formula; symmetry; method; lowest optical phonon at the zone centre (negative if imaginary) [cm⁻¹]
InGa2N2As; Imm2; GGA-PBEsol; 62.71
BaPtAuBiSb; P21/m; GGA-PBEsol; 33.35
In3SeF7; P3m1; PET-MAD-S 1.6+D3(BJ) (machine-learned potential); 51.25
In4AlPAs4; I-4m2; GGA-PBEsol; 44.14